{"formula": "zinc-blende aluminum monophosphide", "sg": "F-43m", "xc": "PBEsol", "longitudinal acoustic velocity (polycrystalline average) [km/s]": 7.934, "polycrystalline shear wave velocity [km/s]": 4.413, "Debye characteristic temperature from elastic data [K]": 534.9, "experiment": "Debye temperature 687 K (300 K)"}
{"formula": "H4NF", "sg": "P-43m", "xc": "HSE06", "longitudinal acoustic velocity (polycrystalline average) [km/s]": 6.548, "polycrystalline shear wave velocity [km/s]": 3.392, "Debye characteristic temperature from elastic data [K]": 626.2}
{"formula": "Ir6 Nb1 V1", "sg": "P-6m2", "xc": "PBEsol", "longitudinal acoustic velocity (polycrystalline average) [km/s]": 5.720, "polycrystalline shear wave velocity [km/s]": 3.287, "Debye characteristic temperature from elastic data [K]": 449.5}
{"formula": "Al1 Ir1 Mn2", "sg": "F-43m", "xc": "MACE-MPA-0 (machine-learned potential)", "longitudinal acoustic velocity (polycrystalline average) [km/s]": 4.811, "polycrystalline shear wave velocity [km/s]": 2.522, "Debye characteristic temperature from elastic data [K]": 354.3}
{"formula": "La3Pt3InGaSn", "sg": "Pm", "xc": "PBEsol", "longitudinal acoustic velocity (polycrystalline average) [km/s]": 3.822, "polycrystalline shear wave velocity [km/s]": 1.953, "Debye characteristic temperature from elastic data [K]": 231.0}
{"formula": "Bi3 Mg2 P1 Sr4", "sg": "Cm", "xc": "PBEsol", "longitudinal acoustic velocity (polycrystalline average) [km/s]": 3.353, "polycrystalline shear wave velocity [km/s]": 1.894, "Debye characteristic temperature from elastic data [K]": 196.0}
{"formula": "Cd3Al2GaAs3Se3", "sg": "Cm", "xc": "PBEsol", "longitudinal acoustic velocity (polycrystalline average) [km/s]": 4.353, "polycrystalline shear wave velocity [km/s]": 2.284, "Debye characteristic temperature from elastic data [K]": 259.4}
{"formula": "La3 O7 Rh1", "sg": "Cmcm", "xc": "PBEsol", "longitudinal acoustic velocity (polycrystalline average) [km/s]": 5.407, "polycrystalline shear wave velocity [km/s]": 2.907, "Debye characteristic temperature from elastic data [K]": 400.9}
{"formula": "Al4 As1 Ga3 In1 Sb7", "sg": "P1", "xc": "PET-OMAD-S (machine-learned potential)", "longitudinal acoustic velocity (polycrystalline average) [km/s]": 4.165, "polycrystalline shear wave velocity [km/s]": 2.345, "Debye characteristic temperature from elastic data [K]": 253.6}
{"formula": "P1 Se1 Si1 Te1 Y4", "sg": "P2/m", "xc": "PBEsol", "longitudinal acoustic velocity (polycrystalline average) [km/s]": 5.162, "polycrystalline shear wave velocity [km/s]": 3.023, "Debye characteristic temperature from elastic data [K]": 344.0}
{"formula": "rock-salt PbSe", "sg": "Fm-3m", "xc": "LDA", "longitudinal acoustic velocity (polycrystalline average) [km/s]": 3.461, "polycrystalline shear wave velocity [km/s]": 1.934, "Debye characteristic temperature from elastic data [K]": 211.9, "experiment": "longitudinal speed of sound 3220 m/s, or 3.22 km/s (NaCl type), transverse speed of sound 1760 m/s, or 1.76 km/s (NaCl type), Debye temperature 138 K (cubic, single crystal)"}
{"formula": "Al1 As2 Ga3 In2 P4", "sg": "C2", "xc": "r2SCAN", "longitudinal acoustic velocity (polycrystalline average) [km/s]": 5.478, "polycrystalline shear wave velocity [km/s]": 3.124, "Debye characteristic temperature from elastic data [K]": 364.3}
{"formula": "Co1 Ni2 Pd1", "sg": "P4/mmm", "xc": "PBEsol", "longitudinal acoustic velocity (polycrystalline average) [km/s]": 5.891, "polycrystalline shear wave velocity [km/s]": 3.098, "Debye characteristic temperature from elastic data [K]": 456.5}
{"formula": "Hg1 Mg3 Te4", "sg": "P-43m", "xc": "WC", "longitudinal acoustic velocity (polycrystalline average) [km/s]": 3.354, "polycrystalline shear wave velocity [km/s]": 1.538, "Debye characteristic temperature from elastic data [K]": 159.0}
{"formula": "Al1 Mg1 Sc1 Y1", "sg": "F-43m", "xc": "PET-OMAD-S (machine-learned potential)", "longitudinal acoustic velocity (polycrystalline average) [km/s]": 5.396, "polycrystalline shear wave velocity [km/s]": 3.131, "Debye characteristic temperature from elastic data [K]": 367.8}
{"formula": "Ba3Hf3As5P", "sg": "Cm", "xc": "PBEsol", "longitudinal acoustic velocity (polycrystalline average) [km/s]": 4.113, "polycrystalline shear wave velocity [km/s]": 2.344, "Debye characteristic temperature from elastic data [K]": 264.5}